Calculations on a (11-20) slab of NiAg<sub>2</sub>Cu<sub>4</sub> (space group R3m) (6.6 Å thick layer) with PBEsol yield a surface energy of 1.47 J/m².